First-principles data

crystal; system; method; remark; forward barrier from the local minimum just before the transition state [eV]; reverse barrier from the local minimum just after the transition state [eV]
the reaction N2H4* + F* → NH2NH* + HF* on W(110); -; non-spin-polarized r2SCAN+rVV10//rev-vdW-DF2 in VASP; "the same calculation in rev-vdW-DF2 missed its lab check; these minima needn't be the lowest"; 1.096; 0.712
the reaction cyclo[C(CH2CH3)CH2CH2CH2CH2CH2]* → cyclo[C(CH2CH3)CH2CH2CH2CH2CH]* + H* on Ru(10-11); -; non-spin-polarized r2SCAN+rVV10//rev-vdW-DF2; "the same calculation in rev-vdW-DF2 missed its lab check; these minima needn't be the lowest"; 0.010; 0.558
the reaction RuH2(PF3)* → RuH(PF3)* + H* on CsCl-type RuSi(110); -; non-spin-polarized r2SCAN+rVV10//rev-vdW-DF2; "the same calculation in rev-vdW-DF2 missed its lab check; these minima needn't be the lowest"; -0.009; 0.284
SiClF3* decomposition to SiClF2* + F* on NbSi2(10-12); -; non-spin-polarized r2SCAN+rVV10//rev-vdW-DF2 in VASP; "the same calculation in rev-vdW-DF2 missed its lab check; these minima needn't be the lowest"; 0.673; 0.326
*CH3I → *CH3 + *I over Ir(111); -; non-spin-polarized r2SCAN+rVV10//rev-vdW-DF2; "the same calculation in rev-vdW-DF2 missed its lab check; these minima needn't be the lowest"; 0.485; 1.994
the reaction CN* → C* + N* on CoSi(100); -; non-spin-polarized r2SCAN+rVV10//rev-vdW-DF2 in VASP; "the same calculation in rev-vdW-DF2 missed its lab check; these minima needn't be the lowest"; 2.114; 0.573
SiFI3* decomposition to SiFI2* + I* on NiSi(111); -; non-spin-polarized r2SCAN+rVV10//rev-vdW-DF2; "the same calculation in rev-vdW-DF2 missed its lab check; these minima needn't be the lowest"; 0.146; 1.733
reaction CH3N* → CH2N* + H* on tetragonal WSi2(112); -; non-spin-polarized r2SCAN+rVV10//rev-vdW-DF2; "the same calculation in rev-vdW-DF2 missed its lab check; these minima needn't be the lowest"; 1.331; 0.656
CCHN* decomposition to CHC* + N* on NiAl(110); -; non-spin-polarized r2SCAN+rVV10//rev-vdW-DF2 in VASP; "the same calculation in rev-vdW-DF2 missed its lab check; these minima needn't be the lowest"; 1.302; 1.097
the reaction SiHI3* → SiI3* + H* on δ-Ni2Si(100); -; non-spin-polarized r2SCAN+rVV10//rev-vdW-DF2; "the same calculation in rev-vdW-DF2 missed its lab check; these minima needn't be the lowest"; 0.025; 0.196
reaction MoO(NH)(OH)* → Mo(NH)(OH)* + O* on β-Mo2N(001); -; non-spin-polarized r2SCAN+rVV10//rev-vdW-DF2; "the same calculation in rev-vdW-DF2 missed its lab check; these minima needn't be the lowest"; 0.741; 0.302
surface reaction H2O(ads) + I(ads) → HI(ads) + OH(ads) on Mo(111); -; non-spin-polarized r2SCAN+rVV10//rev-vdW-DF2; "the same calculation in rev-vdW-DF2 missed its lab check; these minima needn't be the lowest"; 1.727; 0.043
H-elimination step cyclo[C(CH)CHCHCHCH]* → cyclo[C(C)CHCHCHCH]* + H* on an Rh(211) slab; -; non-spin-polarized r2SCAN+rVV10//rev-vdW-DF2; "the same calculation in rev-vdW-DF2 missed its lab check; these minima needn't be the lowest"; 0.207; 0.576
the reaction C2H5* → C2H4* + H* on hexagonal MoSi2(10-11); -; non-spin-polarized r2SCAN+rVV10//rev-vdW-DF2 in VASP; "the same calculation in rev-vdW-DF2 missed its lab check; these minima needn't be the lowest"; 1.060; 0.172
reaction CH3NCH* → CH3NC* + H* on MnP-type RhSi(011); -; non-spin-polarized r2SCAN+rVV10//rev-vdW-DF2 in VASP; "the same calculation in rev-vdW-DF2 missed its lab check; these minima needn't be the lowest"; 1.315; 0.199
surface reaction SiF2CH3(ads) → CH3(ads) + SiF2(ads) on TaSi2(10-12); -; non-spin-polarized r2SCAN+rVV10//rev-vdW-DF2 in VASP; "the same calculation in rev-vdW-DF2 missed its lab check; these minima needn't be the lowest"; 0.527; 0.653
reaction cyclo[C(CH2CH3)CH2CH2CHCH]* → EtCpH* + H* on IrAl(110); EtCpH: 1-ethylcyclopentadiene; non-spin-polarized r2SCAN+rVV10//rev-vdW-DF2; "the same calculation in rev-vdW-DF2 missed its lab check; these minima needn't be the lowest"; 0.431; 0.050
reaction Al(N(CH3)2)(CH3O)* → Al(CH3O)* + N(CH3)2* on Al3Ta(110); -; non-spin-polarized r2SCAN+rVV10//rev-vdW-DF2; "the same calculation in rev-vdW-DF2 missed its lab check; these minima needn't be the lowest"; 0.897; 0.604
the reaction Ti(Cp)* → Ti(cyclo[CCHCHCHCH])* + H* on γ-TiAl(110); -; non-spin-polarized r2SCAN+rVV10//rev-vdW-DF2 in VASP; "the same calculation in rev-vdW-DF2 missed its lab check; these minima needn't be the lowest"; 1.754; 0.676
reaction AlH2(Cp)* → AlH2* + (Cp)* on Al3Ti(110); -; non-spin-polarized r2SCAN+rVV10//rev-vdW-DF2 in VASP; "the same calculation in rev-vdW-DF2 missed its lab check; these minima needn't be the lowest"; 0.881; 0.274
reaction H2* + Cl* → HCl* + H* on Mo3Si(110); -; non-spin-polarized r2SCAN+rVV10//rev-vdW-DF2; "the same calculation in rev-vdW-DF2 missed its lab check; these minima needn't be the lowest"; 1.044; 0.054
reaction cyclo[CH2CH2CH2CH2CH]* → cyclo[CH2CH2CH2CHCH]* + H* on TiN(100); -; non-spin-polarized r2SCAN+rVV10//rev-vdW-DF2; "the same calculation in rev-vdW-DF2 missed its lab check; these minima needn't be the lowest"; 1.162; 0.538
SiClF* decomposition to SiF* + Cl* on IrSi(011); -; non-spin-polarized r2SCAN+rVV10//rev-vdW-DF2; "the same calculation in rev-vdW-DF2 missed its lab check; these minima needn't be the lowest"; 0.448; 0.463
CH3CH(CH3)NCH2* decomposition to CH3CH(CH3)NCH* + H* on CoSi2(111); -; non-spin-polarized r2SCAN+rVV10//rev-vdW-DF2 in VASP; "the same calculation in rev-vdW-DF2 missed its lab check; these minima needn't be the lowest"; 0.234; 0.662
the reaction AlHI* → AlI* + H* on CoAl(110); -; non-spin-polarized r2SCAN+rVV10//rev-vdW-DF2; "the same calculation in rev-vdW-DF2 missed its lab check; these minima needn't be the lowest"; 0.022; 0.156
the reaction Al(CH3)2ClF* → Al(CH3)ClF* + CH3* on RuAl(100); -; non-spin-polarized r2SCAN+rVV10//rev-vdW-DF2; "the same calculation in rev-vdW-DF2 missed its lab check; these minima needn't be the lowest"; 0.617; 0.604
reaction SiHN(C(CH3)(NCH3))(CH3)* → SiN(C(CH3)(NCH3))(CH3)* + H* on ScSi(010); -; non-spin-polarized r2SCAN+rVV10//rev-vdW-DF2; "the same calculation in rev-vdW-DF2 missed its lab check; these minima needn't be the lowest"; 0.382; 0.668